Task: estimate the HSE06 result for the Si₂N dangling-bond center near the Si(001)–Si2N2O interface after F addition (3.2 Å into the a-Si2N2O from interface 2) (remark: one site in one model; shallow levels aren't counted; a lower structure may be missing).
Answer: most stable charge state over the full Si bandgap 0.00 e